First-principles data

Q: What does SCAN give for RhCo4 (R-3m, no. 166) (uniaxial strain ε = +1.5% along [0001])?
A: The calculated band gap is 0.00 eV.

Task: estimate the DFT-PBEsol result for In3Ga2P3As2 (R3m, no. 160) (external pressure of 1 GPa) (remark: doubtful: the gap is so narrow that the bands may be crossed or inverted).
Answer: calculated band gap 0.13 eV

Task: estimate the DFT (LDA) result for Si2SbAsTe5 (P3m1, no. 156) (P3m1 ordered phase, 10% dissimilar pairs).
Answer: calculated band gap 0.00 eV

Task: estimate the DFT-PBE result for TaHf2Si3C6 (P3m1, no. 156).
Answer: calculated band gap 0.00 eV

Task: estimate the DFT (LDA) result for SrZrO2S (P4/mmm, no. 123).
Answer: calculated band gap 1.88 eV

Q: What does DFT-PBE give for K2MgHfO4 (C2/m, no. 12) (uniaxial strain ε = +2% along [001])?
A: The calculated band gap is 3.79 eV.

Q: What does DFT-HSE06 give for SrSnTi2O6 (P4/mmm, no. 123) (external pressure of 2 GPa)?
A: The calculated band gap is 2.53 eV.

Task: estimate the rSCAN result for Pb3STe2 (I4/mmm).
Answer: calculated band gap 0.53 eV

Q: What does DFT-r2SCAN give for PtAgRu4 (P4/mmm, no. 123)?
A: The calculated band gap is 0.00 eV.

Q: What does DFT-HSE06 give for Al2PSb (R3m, no. 160) (external pressure of 4 GPa)?
A: The calculated band gap is 0.94 eV.

Task: estimate the HSE06@PBE result for K2Sb4S7 (C2/c).
Answer: calculated band gap 2.20 eV

Task: estimate the DFT-PBEsol result for In5Sn (R32, no. 155) (+2% (0001) biaxial strain, out-of-plane dimension fixed).
Answer: calculated band gap 0.00 eV

Q: What does DFT-HSE06 give for K2Te (Fm-3m, no. 225) (external pressure of 1 GPa)?
A: The calculated band gap is 2.97 eV.

Task: estimate the DFT-PBEsol result for Ge (Ia-3) (at 2 GPa).
Answer: calculated band gap 0.00 eV

Q: What does HSEsol give for Zn3S2Te (P3m1, no. 156) ((0001)-plane biaxial strain: +2%)?
A: The calculated band gap is 1.34 eV.

Task: estimate the DFT-HSE06 result for CSi3O8 (C2/m, no. 12).
Answer: calculated band gap 4.92 eV